First-principles data

Task: estimate the r2SCAN result for vacancy-assisted diffusion of substitutional Bi on Si sites in cubic SiC (silicon carbide) (F-43m, #216) (3C, q=0, unpaired electrons: 1) (remark: The lowest form's or the saddle's largest moves, in the smaller cell and then in HSE06, add up to over 0.8 Å, so HSE06's value is less sure).
Answer: three-dimensional migration energy 5.24 eV and highest saddle-point energy for solute jumps 4.19 eV

Q: What does HSE06 give for a (11-20)-oriented surface of hexagonal AgCuGa2O4 (P-6m2, #187) (terminated by AgCuGa2O4 over AgCuGa2O4, from the bulk band edges)?
A: The electron affinity (EA) is 3.65 eV.

Task: estimate the r2SCAN+U result for a (110)-oriented surface of orthorhombic SnVO4 (Cmmm, #65) (terminated by O over V and, on the other side, terminated by O over Sn).
Answer: mean specific surface energy 1.33 J m-2, occupied surface-state energy referenced to the valence band top 0.16 eV and half the trace of the mean surface stress tensor (tensile positive) 1.5 N/m

Task: estimate the r2SCAN result for the copper–tungsten anti-site defect pair in orthorhombic WPt6Cu5 (Cmmm, #65) (charge: 0).
Answer: total energy change on exchanging the positions of two nearby atoms -0.07 eV

Q: What does r2SCAN give for a (010)-oriented surface of orthorhombic Bi2FeSbO8 (Cmmm, #65) (terminated by 2 O over Bi2FeSbO4)?
A: The sphere-integrated magnetic moment of the topmost iron atoms is 3.01 μ_B.

Task: estimate the r2SCAN+rVV10 with HSE06 band edges result for Tb incorporated on the Te sublattice (TbTe) in cubic Cs2TeI6 (cesium hexaiodotellurate) (Fm-3m, #225) (chemical potentials set by the host's decomposition products) (remark: further charges may be stable).
Answer: formation energy ΔEf with the Fermi level at the center of the bandgap 0.59 eV

Task: estimate the r2SCAN result for a (001)-oriented surface of orthorhombic CaSn (Cmcm, #63) (terminated by CaSn over CaSn).
Answer: direction-averaged surface stress (tensile positive) 1.8 N/m

Q: What does r2SCAN+rVV10 give for a random alloy of Hg0.364Mg0.636S (F-43m)?
A: The ΔHf is -1.11 eV atom⁻¹.

Q: What does r2SCAN+rVV10 with HSE06 band edges give for a missing Te atom (VTe) in monoclinic Hf2TeS6 (C2/m, #12)?
A: The ZPL energy for electron capture by the -3 charge state is 1.22 eV, the Franck-Condon shift dFC for capture of an electron by a center of charge -3 is 0.48 eV, the ⟨ħω⟩ (e⁻ capture, initial q = -3) is 23 meV, the lower bound on the Huang–Rhys factor S for electron capture in charge state -3 is 20.6, the classical energy barrier to non-radiative electron capture by the defect in charge state -3 is 0.29 eV and the PL peak position for radiative electron capture by the -3 charge state is 0.74 eV.

Q: What does r2SCAN give for N on Se's site next to a vacancy of Zn in zinc-blende ZnSe (F-43m) (remark: N_Se–v_Zn can rearrange into a lower defect)?
A: The (-2/-3) thermodynamic transition level above the valence band edge is 1.93 eV.

Task: estimate the HSE06 result for a pair made of a missing O atom and a missing Ge atom (VO–VGe) in rutile germanium oxide (P42/mnm, #136) (remark: the host may rearrange around v_Ge–v_O(+1); v_Ge–v_O can rearrange into a lower defect).
Answer: metastable (+1/0) thermodynamic transition level above the valence band edge 1.48 eV and metastable (+1/0) thermodynamic transition level below the conduction band edge 2.26 eV

Task: estimate the r2SCAN result for Fe_i migration in ZrSiO4 (zirconium orthosilicate) (zircon-type, q=+3, unpaired electrons: 5) (remark: this method missed its lab check).
Answer: E_mig for diffusion along [0 0 1] 0.34 eV